DFT-HSE06 predicts that TaV₄Mo₅ (110) in P4/mmm (8.7 Å slab) has a calculated band gap of 0.0 eV. DFT (LDA) gives AlB₂N₃ in Pm a calculated widest gap in the density of states around EF of 3.151 eV and a calculated E_LUMO − E_HOMO of 3.151 eV.